First-principles data

## Li4Ge3 (C2/m)
r²SCAN results
mass density: 3.35 g/cm^3
decomposition energy ΔEd (compound minus competing phases): 68 meV per atom
electronic density of states at the Fermi level N(EF): 0.15 per eV per atom

## Ni8GeSi2 (Immm)
r²SCAN results
mass density: 8.18 g/cm^3
decomposition energy ΔEd (compound minus competing phases): 32 meV per atom
atomization energy per atom: 4.95 eV/atom
electronic density of states at the Fermi level N(EF): 0.42 per eV per atom

## Mg5O2(AsO4)2 (P-1), NM calculation
r2SCAN+U+rVV10 results
mass density: 3.71 g/cm^3

## Sc2SnC MAX phase
r2SCAN+rVV10 results
mass density: 5.07 g/cm^3
atomization energy per atom: 5.72 eV/atom
electronic density of states at the Fermi level N(EF): 0.403 per eV per atom

## CuAlGeSe4 (I-4)
r2SCAN+rVV10 results
mass density: 4.95 g/cm^3
decomposition energy ΔEd (compound minus competing phases): -13 meV per atom
atomization energy per atom: 3.81 eV/atom
measured: CuAlGeSe4 (tetragonal): density = 4.75 g/cm³ (experimental density)

## strontium disulfide (I4/mcm)
r2SCAN+rVV10 results
mass density: 3.55 g/cm^3
decomposition energy ΔEd (compound minus competing phases): 4 meV per atom
atomization energy per atom: 4.35 eV/atom

## V3Co3Ga2 (Pn-3m)
GGA-PBEsol results
mass density: 8.27 g/cm^3
decomposition energy ΔEd (compound minus competing phases): 8 meV per atom
electronic density of states at the Fermi level N(EF): 0.63 per eV per atom

## BaNb4O6 (P4/mmm)
r²SCAN results
mass density: 6.96 g/cm^3
decomposition energy ΔEd (compound minus competing phases): -3 meV per atom
atomization energy per atom: 6.74 eV/atom
electronic density of states at the Fermi level N(EF): 0.21 per eV per atom

## InAsTe3 (P21/m)
optB86b-vdW results
mass density: 6.37 g/cm^3
decomposition energy ΔEd (compound minus competing phases): 12 meV per atom
electronic density of states at the Fermi level N(EF): 0.11 per eV per atom

## CaTh3N4 (Pm-3m)
r2SCAN+rVV10 results
mass density: 9.86 g/cm^3
decomposition energy ΔEd (compound minus competing phases): 15 meV per atom
atomization energy per atom: 6.79 eV/atom
electronic density of states at the Fermi level N(EF): 0.24 per eV per atom

## lithium thiocyanate (Pnma)
r²SCAN results
mass density: 1.79 g/cm^3
decomposition energy ΔEd (compound minus competing phases): 122 meV per atom
atomization energy per atom: 4.68 eV/atom

## Li2Nd3In4 (C2/m)
r²SCAN results
mass density: 6.44 g/cm^3
decomposition energy ΔEd (compound minus competing phases): -4 meV per atom
electronic density of states at the Fermi level N(EF): 0.41 per eV per atom

## BaNi12B6 (R-3m)
r²SCAN results
mass density: 7.62 g/cm^3
decomposition energy ΔEd (compound minus competing phases): -30 meV per atom
atomization energy per atom: 5.32 eV/atom
electronic density of states at the Fermi level N(EF): 0.47 per eV per atom

## Cu2CdGeTeS3 (Cm)
r²SCAN results
mass density: 5.11 g/cm^3
decomposition energy ΔEd (compound minus competing phases): 41 meV per atom
atomization energy per atom: 3.40 eV/atom

## PdAu2 (P-3m1)
r²SCAN results
mass density: 16.65 g/cm^3
decomposition energy ΔEd (compound minus competing phases): 41 meV per atom
atomization energy per atom: 3.71 eV/atom
electronic density of states at the Fermi level N(EF): 0.39 per eV per atom

## C36 HfZn2 (P63/mmc)
r²SCAN results
mass density: 10.62 g/cm^3
decomposition energy ΔEd (compound minus competing phases): -44 meV per atom
atomization energy per atom: 3.39 eV/atom
electronic density of states at the Fermi level N(EF): 0.40 per eV per atom

## PrPdBi (F-43m)
r²SCAN results
mass density: 9.41 g/cm^3
decomposition energy ΔEd (compound minus competing phases): -118 meV per atom

## Sc3Fe7B2 (R-3m)
r²SCAN results
mass density: 5.96 g/cm^3
decomposition energy ΔEd (compound minus competing phases): 49 meV per atom
atomization energy per atom: 5.02 eV/atom
electronic density of states at the Fermi level N(EF): 0.37 per eV per atom

## CrVO3 (R-3)
r2SCAN+U results
mass density: 5.05 g/cm^3
decomposition energy ΔEd (compound minus competing phases): 1 meV per atom

## antiperovskite Ca3SnO (Pm-3m)
r2SCAN+rVV10 results
mass density: 3.83 g/cm^3
decomposition energy ΔEd (compound minus competing phases): -68 meV per atom
atomization energy per atom: 4.44 eV/atom

## Sr3V2O8 (R-3m)
r2SCAN+rVV10 results
mass density: 4.54 g/cm^3
decomposition energy ΔEd (compound minus competing phases): -95 meV per atom
atomization energy per atom: 6.14 eV/atom

## Cu4NiSe4 (I-42m)
r²SCAN results
mass density: 6.20 g/cm^3
decomposition energy ΔEd (compound minus competing phases): 48 meV per atom
atomization energy per atom: 3.56 eV/atom
electronic density of states at the Fermi level N(EF): 0.59 per eV per atom

## CaSbO2I (P21/m)
r2SCAN+rVV10 results
mass density: 4.89 g/cm^3
decomposition energy ΔEd (compound minus competing phases): 26 meV per atom
atomization energy per atom: 4.47 eV/atom

## CaPdSn (Pnma)
r²SCAN results
mass density: 6.48 g/cm^3
decomposition energy ΔEd (compound minus competing phases): -42 meV per atom
atomization energy per atom: 3.99 eV/atom
electronic density of states at the Fermi level N(EF): 0.37 per eV per atom

## Co3Zn2Ge2 (R-3m)
r²SCAN results
mass density: 8.51 g/cm^3
decomposition energy ΔEd (compound minus competing phases): 76 meV per atom
atomization energy per atom: 3.55 eV/atom
electronic density of states at the Fermi level N(EF): 0.58 per eV per atom

## chromium dioxide (Pnma)
r2SCAN+U results
mass density: 4.47 g/cm^3
decomposition energy ΔEd (compound minus competing phases): 76 meV per atom
electronic density of states at the Fermi level N(EF): 0.14 per eV per atom
measured: CrO2 (P42/mnm): density = 4.8 g/cm³ (powder)

## ZnIn2SnP4 (I-4)
r²SCAN results
mass density: 4.62 g/cm^3
decomposition energy ΔEd (compound minus competing phases): 3 meV per atom
atomization energy per atom: 3.21 eV/atom

## Ag3NbSe4 (P-43m)
r2SCAN+rVV10 results
mass density: 5.29 g/cm^3
decomposition energy ΔEd (compound minus competing phases): 23 meV per atom
atomization energy per atom: 3.82 eV/atom

## Zn3Ta2O8 (C2/c)
r²SCAN results
mass density: 7.16 g/cm^3
decomposition energy ΔEd (compound minus competing phases): -1 meV per atom
atomization energy per atom: 5.75 eV/atom

## Sc2Fe (I4/mcm), no spin
r²SCAN results
mass density: 4.38 g/cm^3
atomization energy per atom: 4.07 eV/atom
electronic density of states at the Fermi level N(EF): 0.908 per eV per atom

## Hf4C2O (C2/m)
r²SCAN results
mass density: 12.89 g/cm^3
decomposition energy ΔEd (compound minus competing phases): 77 meV per atom
atomization energy per atom: 7.62 eV/atom
electronic density of states at the Fermi level N(EF): 0.34 per eV per atom

## Y3CoAl3 (C2/m)
r²SCAN results
mass density: 4.34 g/cm^3
decomposition energy ΔEd (compound minus competing phases): 37 meV per atom
atomization energy per atom: 4.38 eV/atom
electronic density of states at the Fermi level N(EF): 0.65 per eV per atom